Computed values

second saddle point along the aqueous acid-hydrolysis pathway for In-P bond scission in In(OH)2(H2O)-PH2 by H3O⁺ (InP cluster model), 4 further explicit waters, etchant at 1 mol/L, hydrolysis; at this point: In-P breaks
functional: ωB97M-V/SMD//B3LYP-D4
In(central)–P(leaving) Wiberg index: 0.12
partial charge on the central In from IAO population analysis: 1.58 e
charge of the departing P atom in the intrinsic atomic orbital basis: 0.08 e